Calculated properties

Crystal	System	Functional	Remark	Uncorrected N incorporation energy at the stoichiometric interface, referenced to N2 at 0 K [eV per N added]
short-circuited Ru/wz-AlN/Ru heterostructure with all layers (0001)-oriented	8 cation planes thick, hcp Ru strained to fit the film, abrupt single-domain model, with 2/3 N added for each outermost cation at its top interface, polarized toward the top interface	r²SCAN+rVV10	not checked against measurements; includes any change in the interface's reconstruction	-0.96